monoclinic ordered In0.6Ga0.2Al0.2Sb (space group Cm), at 4 GPa
functional: HSE
calculated band gap: 1.2 eV

monoclinic Bi8PdRh3 (space group C2/m)
functional: GGA-PBEsol
Voigt–Reuss–Hill shear modulus: 25.79 GPa
Hill-averaged Young's modulus: 67.81 GPa
highest phonon frequency at q = 0 for the cell used in the calculation: 127.2 1/cm
Poisson's ratio (Hill): 0.315
longitudinal sound speed in the polycrystalline material: 2.794 km/s
aggregate shear-wave velocity VS: 1.453 km/s

tetragonal BaZnGa3 (space group I-4m2)
functional: HSE
calculated band gap: 0.0 eV

rhombohedral Zr5SiN8 (space group R-3m)
functional: r²SCAN
conduction-band effective mass: 0.38 mₑ

orthorhombic ordered Sn0.5Ge0.5 (space group Imm2), +1.12% shear strain between [010] and [100]
functional: r²SCAN
average nearest-neighbor distance ⟨dNN⟩: 2.570 Å
minimum first-shell distance around Ge: 2.489 Å
largest Ge–ligand distance in the first coordination shell: 2.680 Å

trigonal Ti5MoCN5 (space group P3m1)
functional: vdW-DF2
mean atomic volume: 10 Å^3/atom

monoclinic BaSn2Te3 (space group C2/c)
functional: GGA-PBEsol
remark: doubtful
average high-frequency dielectric constant: 12.73
static refractive index n(0) averaged over directions: 3.567

rhombohedral Cd2Mg5S7 (space group R3m)
functional: r²SCAN
E_f: -1.4 eV/atom

cubic MgRuIrGa (space group F-43m)
functional: DFT-LDA
mean atomic volume: 14 Å^3/atom

orthorhombic ordered AlAs0.25Sb0.75 (space group Pmm2)
functional: r2SCAN+D4
remark: doubtful
average high-frequency dielectric constant: 9.813
static refractive index n(0) averaged over directions: 3.133

trigonal Pb2ZnSSe2 (space group P-3m1)
functional: GGA-PBEsol
calculated band gap: 0.0 eV

SnN2 (space group Pa-3)
functional: HSE12s
calculated band gap: 2.5 eV